DFT results

A surface Ta atom (bonded to 5 N, and to I of the adsorbate; 0.6 Å below the adsorbate-free surface's top heavy atom; one of 4 alike) beside reacted SiI4 (split into I2Si (on Ta) and 2 × I (on Ta)) on distorted form of the adsorbate-free c-TaN(100) surface (surface coverage 0.65 nm⁻²) was studied in RPBE ΔSCF on r²SCAN+rVV10 geometries (remark: its lab check passed, but had no case like this; the thin slab distorts; the surface is metastable, as it has a lower form; the slab is probably too thin, so it may be 0.4 eV off; other products may be lower), where its Ta 4f7/2 chemical shift referenced to the substrate's own Ta 4f7/2 line equals -0.11 eV.